{"formula": "spinel ZnSc2O4", "xc": "r2SCAN meta-GGA", "r2SCAN electronic dielectric constant": 4.15}